Within r2SCAN-D4/SMD//B3LYP-D4, the aqueous cleavage of the Ta-O bond of TaO(OH)2-OTaO(OH)2 (a cluster model of Ta2O5) by NH2OH (by its O) (3 further explicit waters, etchant at 1 mol/L, a path on which the metal first binds the new group) (remark: this method missed its lab check; the metal has fewer neighbors than in many solids, so may react far more easily than its film; the metal may hold too few waters; ωB97M-V's barriers on metals are below measured ones; forms with a further bridge, which can be much lower, were left out) is found to have a largest free energy barrier at 25 °C measured from the reactants or any preceding minimum of 52.0 kJ mol⁻¹ and a log10 of the reaction rate per bond in 1/s from the Eyring equation at 25 °C with 1 M etchant of 3.7.
A V(As)-H(i) pair in zinc blende GaAs in F-43m, no. 216 (charge -1, spin 1/2, about C1 symmetry, nucleus: As with 4 Ga at 2.44 to 2.49 Å, 2.49 Å from the atom with the most spin) was studied in r2SCAN on HSE06 geometries (remark: this charge is never the stable one), where its quadrupole coupling constant e²qQ/h of ⁷⁵As equals -20.9 MHz and its spin density integrated over the atom's Voronoi cell equals 0.077 electrons.
Ge(Zr) in monoclinic ZrO2 in P21/c, no. 14 (net spin 1 μB at charge +1 and 0 μB at charge 0) was studied in DD-r2SCAN + one-dimensional multiphonon theory with HSE06 coupling (remark: the host also self-traps holes; from an extrapolated curve; such values missed their lab check badly, and real capture can be far faster), where its direct nonradiative multiphonon hole capture cross section at T = 300 K, initial charge state 0 equals 6.5e-16 cm².
Within RPBE ΔSCF on r2SCAN+rVV10 geometries, a surface Cu atom (bonded to 9 Cu, and to Al of the adsorbate; 0.1 Å below the adsorbate-free surface's top heavy atom) beside intact adsorbed AlCl3 on bare Cu(111) (coverage 1.14 per nm²) (remark: its lab check passed, but had no case like this) is found to have a Cu 2p3/2 core-level binding energy (CLBE, Fermi-level reference, aligned to one measured peak) of 932.96 eV and a Cu 2p3/2 binding energy shift relative to the substrate peak of 0.15 eV.
Within harmonic transition-state theory on r2SCAN+rVV10//rev-vdW-DF2, the surface reaction BH3_ads → BH2_ads + H_ads on Mo(110) with 1.7 × 10¹⁴ cm⁻² of preadsorbed (CH3)3CN (1.75 nm² cell) (remark: the same calculation in rev-vdW-DF2 missed its lab check on clean surfaces' barriers) is found to have a base-10 logarithm of the forward reaction rate constant in s⁻¹ at 200 °C of 11.1, a base-10 logarithm of the forward reaction rate constant in s⁻¹ at 300 °C of 11.6, a base-10 logarithm of the forward reaction rate constant in s⁻¹ at 400 °C of 11.9 and a log10 kb (s⁻¹ per site, unit coverages) at 300 °C of 6.9.
the gas-phase reaction WF4Cl2 → WF4Cl + Cl was studied in a collision-limit estimate on ωB97M-V//PBE0-D3(BJ) (remark: not checked against measurements), where its upper limit of log10 k∞ (k∞ in s⁻¹) at 200 °C equals -11.6, its upper limit of log10 k∞ (k∞ in s⁻¹) at 300 °C equals -6.5 and its upper limit of log10 k∞ (k∞ in s⁻¹) at 400 °C equals -2.8.
Within optB88-vdW//r2SCAN+rVV10, the reaction H2 → H* + H* on amorphous MoO3, OH coverage 4.1 nm⁻² (native MoOx model) (1.46 nm² cell) (remark: r2SCAN+rVV10 missed its lab check on barriers; one patch of a glass that a learned potential made) is found to have a reaction barrier from the adsorbed state of 1.67 eV and a saddle-point energy relative to the isolated reactants of 1.53 eV.
Within r2SCAN + harmonic transition-state theory, a Si dangling bond (backed by three Si, a model of the Pb1 centre) near the interface of (001) silicon with a SiO2 overlayer (0.6 Å into the Si from interface 2, total charge 0, reaction: Si-H + HCl → Si-Cl + H2) (remark: one path at one site in one model; only H's modes are counted; no tunnelling; not checked against measurements) is found to have a deuterium kinetic isotope effect (kH/kD) on the forward rate constant at 125 °C of 2.1, a deuterium kinetic isotope effect (kH/kD) on the forward rate constant at 400 °C of 1.7, a reverse-rate isotope ratio, H over D, at T = 125 °C of 1.9 and a reverse-rate isotope ratio, H over D, at T = 400 °C of 1.9.